Computed values

bcc Mo Σ19 (116)[1-10] symmetric tilt grain boundary containing N, most favorable interstitial site, 1 solute per 0.61 nm² of boundary; r2SCAN meta-GGA (remark: this method missed its lab check); energy change on moving the solute from an interstitial site in bulk Mo to the segregation site: -2.09 eV